DFT results

(SCl3)(ICl4) (Cm) was studied in DFT-HSE06, where its calculated minimum vertical gap between the valence and conduction bands equals 3.00 eV.
ZnAl2TiN4 (R3m) was studied in DFT-HSE06, where its calculated minimum vertical gap between the valence and conduction bands equals 2.61 eV and its density equals 4.43 g/cm^3.
Within DFT-PBE, Pb3(AsO4)2 (lead(II) arsenate) (#166) is found to have a calculated minimum vertical gap between the valence and conduction bands of 3.02 eV.
Dy4Te3S4 (#12) was studied in DFT-r2SCAN (remark: 4f levels left out), where its calculated minimum vertical gap between the valence and conduction bands equals 1.72 eV.
LuOCl (lutetium oxychloride) (#129) was studied in DFT-HSE06, where its calculated minimum vertical gap between the valence and conduction bands equals 6.16 eV, its density equals 6.69 g/cm^3 and its energy above the convex hull of competing phases equals 73 meV atom⁻¹.
Within DFT-PBE, SiF4 (silicon tetrafluoride) (#217) is found to have a calculated minimum vertical gap between the valence and conduction bands of 8.13 eV.
WB3P5 (#186) was studied in DFT-r2SCAN, where its calculated minimum vertical gap between the valence and conduction bands equals 0.95 eV.
Within DFT-HSE06, Pd2P2O7 (palladium pyrophosphate) (#12) is found to have a calculated minimum vertical gap between the valence and conduction bands of 3.17 eV.
KFeO(TeO3) (#143) was studied in r2SCAN+rVV10, where its calculated minimum vertical gap between the valence and conduction bands equals 1.39 eV.
Within DFT-r2SCAN, NH4H (ammonium hydride) (#216) is found to have a calculated minimum vertical gap between the valence and conduction bands of 5.08 eV.
Li2InGaS4 (#7) was studied in DFT-HSE06, where its calculated minimum vertical gap between the valence and conduction bands equals 3.73 eV.
Cs2SbCl6 (#141) was studied in HSEsol, where its calculated minimum vertical gap between the valence and conduction bands equals 0.91 eV, its density equals 3.48 g/cm^3 and its energy above the convex hull of competing phases equals -11 meV atom⁻¹.
M-type lutetium tantalate (#15) was studied in DFT-PBEsol, where its calculated minimum vertical gap between the valence and conduction bands equals 4.11 eV.
Zn2(OH)4·3H2O (#5) was studied in r2SCAN+rVV10, where its calculated minimum vertical gap between the valence and conduction bands equals 3.37 eV.
KMnFeF7 (#15) was studied in r2SCAN+U, where its calculated minimum vertical gap between the valence and conduction bands equals 1.73 eV.
LaSbF6 (#8) was studied in PBE0, where its calculated minimum vertical gap between the valence and conduction bands equals 6.97 eV and its density equals 5.39 g/cm^3.